Simulation summary

When a neutral Al vacancy (site 2 of 3) in Al3B2N5 [R3m] (40-atom cell) is calculated with r²SCAN+rVV10, the cell spin magnetic moment is 3 μB and the largest on-site spin moment is 0.657 μB.

We ran PBEsol on La replacing Ba in BaEu2NiO5 [Immm] (1 out of 4) (remark: doubtful) and found that its cell spin magnetic moment is 56.13 μB.

When Nb replacing Cd in wurtzite-stannite Cu2CdSiSe4 (1 out of 4) is calculated with r2SCAN, the cell spin magnetic moment is 1.005 μB and the largest on-site spin moment is 0.762 μB.

When Zn replacing Fe in La2FeAlO6 [I4/m] (1 out of 4) is calculated with AM05 (remark: not the ground state), the cell spin magnetic moment is 13.99 μB and the largest on-site spin moment is 3.933 μB.

When Si substituting for Li in ferroelectric LiNbO3 [R3c] (12.5% Si) is calculated with r²SCAN+rVV10, the cell spin magnetic moment is 3 μB and the largest on-site spin moment is 0.268 μB.

We ran r2SCAN on a neutral Mg antisite on the Se site (site 2 of 4) in Mg3Cd3Se4Te2 [P3m1] (48-atom supercell) (remark: doubtful: the moment doesn't fit the electron count, so bands are partly filled on this k-mesh) and found that its cell spin magnetic moment is 0.667 μB and its largest on-site spin moment is 0.047 μB.

We ran PBEsol on Al replacing Sn in Hf2SnSSe5 [P3m1] (1 out of 4) (remark: doubtful) and found that its cell spin magnetic moment is 0.000 μB and its largest on-site spin moment is 0.000 μB.

We ran WC on Ca replacing Na in NaNiSO4F [C2/c] (1 out of 4) (remark: not the ground state) and found that its cell spin magnetic moment is 7 μB and its largest on-site spin moment is 1.510 μB.

We ran r2SCAN on Ge substituting for Al in Sr2AlNbO6 [Fm-3m] (1 in 4) (remark: doubtful) and found that its cell spin magnetic moment is 0.333 μB and its largest on-site spin moment is 0.098 μB.

We ran LDA on a neutral Si antisite on the Nb site in NbNiSi2 [P4/nmm] (32-atom supercell) (remark: doubtful) and found that its cell spin magnetic moment is 0.008 μB.

We ran rVV10 on As replacing Se (site 1 of 5) in HfSSe [P1] (1 out of 10) (remark: doubtful) and found that its cell spin magnetic moment is 0.212 μB and its largest on-site spin moment is 0.056 μB.

We ran rVV10 on a neutral vacancy on the Al sublattice (site 1 of 2) in InAl3P2As2 [Amm2] (32-atom supercell) (remark: doubtful) and found that its cell spin magnetic moment is 0.185 μB and its largest on-site spin moment is 0.018 μB.

When N replacing O (site 1 of 2) in SrBiO3 [R3] (4.17% N-doped) is calculated with optPBE-vdW, the cell spin magnetic moment is 0.999 μB and the largest on-site spin moment is 0.271 μB.

We ran r2SCAN on a neutral Fr vacancy in FrYO2 [P63/mmc] (32-atom cell) and found that its cell spin magnetic moment is 0.941 μB and its largest on-site spin moment is 0.077 μB.

We ran r2SCAN on Se replacing S (site 1 of 3) in La3CrAlS7 [P63] (1 out of 14) and found that its cell spin magnetic moment is 8 μB and its largest on-site spin moment is 3.575 μB.

We ran r²SCAN+rVV10 on Fe replacing Ag in 2H-silver aluminum oxide (1 out of 8) and found that its cell spin magnetic moment is 3 μB and its largest on-site spin moment is 2.913 μB.